Calculated properties

Formula	System	Functional	Remark	Calculated VBM–CBM gap (counting any defect levels) [eV]
ZrO$_2$ with the monoclinic P21/c structure, Ga acceptors on 6.25% of the cation sublattice, O-site vacancies (1.56%) providing charge compensation	film constrained in plane to the (001) net of the polar phase, biaxially strained by +1%, own lowest-energy orientation, alloy modeled by one Zr$_{30}$Ga$_2$O$_{63}$ SQS	HSE06 on r²SCAN+rVV10 geometries	not checked against measurements	5.25
P21/c ZrO$_2$ with 3.12% of the cations replaced by Te	no applied stress, one SQS realization with cell contents Zr$_{31}$TeO$_{64}$	HSE06	not checked against measurements	4.38